DFT results

Compound & Symmetry & Method & Result \\
\hline
MnCo$_2$CuN & P4/mmm & DFT (r2SCAN) & mean atomic volume 11 Å3/atom \\
V3SnC2 & P63/mmc & DFT (PBEsol) & C33 334.8 GPa; C44 83.86 GPa; VRH Poisson's ratio 0.291; polycrystalline longitudinal sound velocity 6.798 km s⁻¹; speed of sound (shear waves, polycrystal) 3.688 km s⁻¹; Debye temperature derived from elastic moduli 541.5 K \\